Simulation summary

formula & system & functional & remark & log10(R_Si$_{3}$N$_{4}$/R_SiO$_{2}$) for uptake at 150 °C & log10(R_Si$_{3}$N$_{4}$/R_SiO$_{2}$) for uptake at 250 °C & log10(R_Si$_{3}$N$_{4}$/R_SiO$_{2}$) for uptake at 350 °C \\
\hline
a-Si$_{3}$N$_{4}$ [4.3 NH$_{2}$ + 4.3 NH per nm²] in comparison with a-SiO$_{2}$ [4.1 OH per nm²] & initial uptake of bis(2,4-dimethylpentadienyl)ruthenium with no inhibitor, precursor at 10 Pa & transition-state theory on r2SCAN+rVV10 (no better than guessing on published processes) & this method missed its lab check on sticking probabilities; first steps on ideal surfaces, not a film's selectivity; one patch of a glass that a learned potential made; the slab has a lower form; this approach missed its lab check on selectivity; uptake on SiO2 is rough & -3.8 & -2.6 & -1.5 \\